* monoclinic HfO2(-111), starting from the bare surface, with 2 Cl put in place of O at 0.8 per nm², recoil ejection of HfCl2 from the surface, outward kick normal to the surface on all of HfCl2 including shared ligands, 5 Hf-O and 3 Cl-Hf bonds to the surface, Hf 1.77 Å below the highest atom, A = 1.31 nm², T = 0 K: HSE06 on r2SCAN geometries (remark: not checked against measurements; may be of another electronic state than r2SCAN's) single-point removal energy of neutral HfCl2 with no geometry optimization 19.68 eV